First-principles data

wurtzite GaN, pair made of Cd at the Ga position and Mn at the Ga position (Cd(Ga)–Mn(Ga)), charge -1, spin 2, about Cs symmetry, nucleus: Ga with 4 N at 1.95 Å, 3.18 Å from the atom with the most spin, mean of 2 alike
functional: r2SCAN on HSE06 geometries
remark: the isotropic part lacks core polarization; in a test radical the isotropic part was over 25% off the all-electron value
⁶⁹Ga isotropic hyperfine coupling: 12.4 MHz
anisotropic part (A∥ − a_iso)/2 of the ⁶⁹Ga hyperfine interaction: 0.67 MHz

zinc-blende GaAs, pair made of Ga on the As site and a H interstitial defect (Ga(As)–H(i)), charge 0, spin 1/2, about Cs symmetry, nucleus: Ga with 4 As at 2.45 to 2.47 Å, 6.22 Å from the atom with the most spin, mean of 2 alike
functional: DD-PBE0 on HSE06 geometries
remark: the isotropic part lacks core polarization
⁶⁹Ga isotropic hyperfine coupling: 29.2 MHz
anisotropic part (A∥ − a_iso)/2 of the ⁶⁹Ga hyperfine interaction: 5.55 MHz